Simulation summary

crystal & symmetry & case & method & remark & result \\
\hline
LuScSi2O7 & C2 & neutral vacancy on the O sublattice (site 1 of 4), 33-atom cell & GGA-PBEsol & - & largest shift of a host atom 0.464 Å \\
Hf2ZrS6 & C2/m & - & PET-OMAD-S+D3(BJ) (machine-learned potential) & without LO-TO splitting & highest zone-center phonon 336 cm⁻¹ \\